tetragonal Ba₇SrW₈O₃₂ (No. 82) was studied in B3LYP, where its cell volume per atom equals 17 Å^3/atom.
The (110) surface of Pr3Ni6Ga2 (Im-3m) was studied in DFT (r2SCAN), where its r²SCAN ΔE_ads(O) equals -2.79 eV, its r²SCAN ΔE_ads(C) equals 1.12 eV and its r2SCAN-calculated ΔΔE_ads(C − O) equals 3.92 eV.
Within DFT (r2SCAN), triclinic SbPS₄ (No. 2) is found to have a r2SCAN electronic dielectric constant of 5.71.
Within DFT (r2SCAN), shandite-type Pd₃Tl₂S₂(0001) is found to have a r²SCAN ΔE_ads(O) of 1.75 eV, a CO adsorption energy using the regularized-restored SCAN (r²SCAN) functional of -0.58 eV and a r²SCAN adsorption energy difference ΔE_O − ΔE_CO of 2.328 eV.
cubic Nb₆GeSb(221) (No. 200) was studied in DFT (r2SCAN), where its γ_surf equals 2.0 J m⁻².
Within DFT (r2SCAN), orthorhombic ZrTa₂C₂ (No. 71) is found to have an incompressibility of 218 GPa.
monoclinic Co₄In₁₃ (No. 12) was studied in DFT (r2SCAN) (remark: the magnetic order is undecided), where its net magnetic moment μ equals 0.1 μB per atom.
cubic In₇GaP₈ (No. 216) was studied in r2SCAN+rVV10, where its shear modulus equals 36 GPa and its Young's modulus E equals 92 GPa.
tetragonal La₂BiTe(001) (No. 141) was studied in r2SCAN+rVV10, where its work function Φ equals 3.1 eV.
tetragonal GdMgTl₂ (No. 123) was studied in DFT (r2SCAN), where its site magnetic moment (max.) equals 7.30 Bohr magnetons, its saturation magnetization equals 0.00 T, its magnitude of the spin polarization at the Fermi level equals 0.00 % and its FM stabilisation energy against the most favourable competing order equals -49 meV per magnetic atom.
Cd11Zn4PtTe16 (I-42m) was studied in r2SCAN+rVV10, where its cell volume per atom equals 32 Å^3/atom.
Within r2SCAN+rVV10, tetragonal Sr₂CuO₄ (No. 139) (remark: with most of the surface rearranged) is found to have an elongation of the Wulff polyhedron of 1, a flatness of the Wulff polyhedron of 1.35, a percentage of total facet area from the dominant form in the equilibrium morphology of 50 %, an area-weighted mean surface energy from the Wulff construction of 1.033 J m⁻², a 5 nm particle formation energy of -1.984 eV/atom and an equilibrium morphology sphericity of 0.91.
hexagonal InGaTeSe (No. 187) was studied in DFT (r2SCAN), where its calculated density equals 5.18 g/cc, its formation energy with respect to competing phases equals 25 meV atom⁻¹ and its cohesive energy equals 3.07 eV/atom.
Within RPBE, G-phase Ti₆Ni₇Al₁₆(111) (slab: large) is found to have an Ead of H using RPBE of -1.25 eV.
tetragonal MgGa₂SiAs₄ (No. 121) was studied in r2SCANh, where its calculated Eg^dir equals 1.69 eV, its calculated Eg (with SOC) equals 1.61 eV, its calculated density equals 4.44 g/cc and its formation energy with respect to competing phases equals 15 meV atom⁻¹.
Within DFT (r2SCAN), monoclinic Lu₂O₂(O₂) (No. 12) is found to have an elongation of the Wulff polyhedron of 1.124, a flatness of the Wulff polyhedron of 1.04, a percentage of total facet area from the dominant form in the equilibrium morphology of 59 %, an area-weighted mean surface energy from the Wulff construction of 1.11 J m⁻², a 5 nm particle formation energy of -3.077 eV/atom and an equilibrium morphology sphericity of 0.84.